Simulation summary

PdAg14Au [Amm2, #38] by DFT-r2SCAN => formation energy -0.03 eV atom⁻¹